Calculated properties

trigonal Sn3Pt2Te10 (space group #164) by rev-vdW-DF2 → formation energy -0.23 eV per atom
tetragonal NdAuIn3 (space group #107), on the lattice of NdCuIn3 by mBEEF → magnetic moment per atom 0.69 μ_B/atom
Au3Ag4 (space group Immm), +0.75% uniaxial strain along [100] by DFT-r2SCAN → average volume per atom 17.4 Å3/atom
Ag5Tl3 (space group C2/m) by SG4 (remark: doubtful: the cells may differ in a second way, such as a distortion that only some of them made, so their differences needn't come from the stated change) → near-Fermi-level density of states (DOS, window half-width ≈ 0.2 eV) 0.274 states/eV per atom
In4B2Sb3As3 (space group P-4m2) by DFT-PBEsol → lowest zone-center optical phonon frequency (negative if imaginary) 25.18 cm-1
orthorhombic La2MnCuSi4 (space group #38) by MACE-MPA-0 (machine-learned potential) → isotropic shear modulus μ (Hill approximation) 44.24 GPa, Young's modulus (Voigt–Reuss–Hill average) 112.4 GPa, Poisson's ratio (Hill) 0.270, polycrystalline P-wave velocity 5.042 km/s, transverse wave speed cT in a polycrystalline solid 2.829 km/s, Debye temperature ΘD from the average sound velocity 350.7 K
rhombohedral Ba2HfBiO6 (space group #148) by DFT-r2SCAN → formation energy -2.83 eV per atom
monoclinic RuFeP4 (space group #10), +2% biaxial strain in the (001) plane, other dimensions held by rMS-RPBEl → elastic strain energy 15.55 meV per atom, direction-averaged in-plane stress σip (positive for tension) 8.989 GPa
Mg2MnCdSeTe3 (space group Pm) by PBEsol+SOC (remark: not the ground state) → magnetic moment per atom 0.62 μ_B/atom
tetragonal Hf5Zn3 (space group #123), -3% biaxial strain in the (001) plane by DFT-r2SCAN → lattice constant a 3.132 Å, lattice parameter c 15.22 Å, crystallographic density Dx 12.11 g/cm³, mean nearest-neighbor separation 2.874 Å, shortest Zn nearest-neighbour distance 2.846 Å, distance from zinc to the furthest atom in its first coordination sphere 3.132 Å
PtTaBr6 (space group C2/m) by r²SCAN+rVV10 → crystallographic density Dx 6.096 g/cm³, mean nearest-neighbor separation 2.477 Å, lattice constant a 12.75 Å, unit-cell parameter b 6.941 Å, lattice parameter c 5.796 Å, cell angle beta (conventional cell) 114.6 °
tetragonal VFe2Al (space group #123) by DFT-HSE06 → near-Fermi-level density of states (DOS, window half-width ≈ 0.2 eV) 0.127 states/eV per atom
hexagonal TiNi6Ge6 (space group #191) by DFT-PBEsol → transverse wave speed cT in a polycrystalline solid 3.043 km/s, Debye temperature ΘD from the average sound velocity 432.7 K
antiperovskite Ba3SnO (space group Pm-3m), +1.5% uniaxial strain along [001] by DFT-r2SCAN → crystallographic density Dx 5.516 g/cm³, mean nearest-neighbor separation 2.959 Å, shortest Ba nearest-neighbour distance 2.724 Å, distance from barium to the furthest atom in its first coordination sphere 2.773 Å, ⟨ε⊥⟩ -0.329 %
Ga2B3N3P2 (space group I-4m2), at 3 GPa by DFT-PBEsol (remark: doubtful) → near-Fermi-level density of states (DOS, window half-width ≈ 0.2 eV) 0.251 states/eV per atom
orthorhombic MgTiPt4Ga2 (space group #38) by DFT-PBEsol → average volume per atom 15.2 Å3/atom